Computed values

According to r2SCAN+U, NaFe2F6 [#150] has a calculated density of 3.61 g cm⁻³ and an energy relative to the most stable decomposition products of 7 meV per atom.

According to DFT-PBE, Ag2MnSnSe4 [#31] has a calculated density of 5.32 g cm⁻³, an energy relative to the most stable decomposition products of 35 meV per atom and a cohesive energy of the solid of 3.12 eV per atom.

At the DFT (r2SCAN) level, KCrTe2 [R-3m] shows a calculated density of 4.85 g cm⁻³, an energy relative to the most stable decomposition products of -38 meV per atom and a cohesive energy of the solid of 3.03 eV per atom.

According to r2SCAN+U, Na2NiFeO4 [#13] has a calculated density of 4.56 g cm⁻³ and an energy relative to the most stable decomposition products of 12 meV per atom.

According to r2SCAN+rVV10, Mn3Ni4Be2Bi [#129] has a calculated density of 8.01 g cm⁻³, a cohesive energy of the solid of 4.28 eV per atom and a density of states at the Fermi level of 0.32 per eV per atom.

At the rev-vdW-DF2 level, TlInSe2 [#36] shows a calculated density of 6.27 g cm⁻³. Experiment gives TlInSe2 (tetragonal, I4/mcm) a density of 7.18 g/cm³ (single crystal, 293 K).

According to DFT (r2SCAN), KBiF4 [#123] has a calculated density of 5.48 g cm⁻³, an energy relative to the most stable decomposition products of 23 meV per atom and a cohesive energy of the solid of 3.88 eV per atom.

According to DFT (r2SCAN), CsKSn2 [#86] has a calculated density of 3.37 g cm⁻³, an energy relative to the most stable decomposition products of 196 meV per atom and a cohesive energy of the solid of 2.21 eV per atom.

According to rev-vdW-DF2, Si3I4Cl4 [#5] has a calculated density of 3.07 g cm⁻³.

According to r2SCAN+rVV10, Cs2PbSnTe4 [I-42m] has a calculated density of 5.60 g cm⁻³ and a cohesive energy of the solid of 3.04 eV per atom.

At the r2SCAN+D4 level, LiI [Fm-3m] shows a calculated density of 4.14 g cm⁻³. Experiment gives it a density of 4.061 g/cm³ (NaCl structure, 298 K, X-ray density, X-ray diffraction).

At the DFT (r2SCAN) level, LiNi2SbO6 [#146] shows a calculated density of 5.74 g cm⁻³, an energy relative to the most stable decomposition products of 41 meV per atom and a cohesive energy of the solid of 4.48 eV per atom.